With r²SCAN, we obtain for orthorhombic lead hafnate [Pna21, #33] a D_calc of 10.21 g/cm^3 and a cohesive energy (E_coh) of 6.30 eV per atom.